{"compound": "ordered Si₀.₅Sn₀.₅", "space_group": "P6₃mc", "method": "rev-vdW-DF2", "atomic volume [Å³/atom]": 28.2}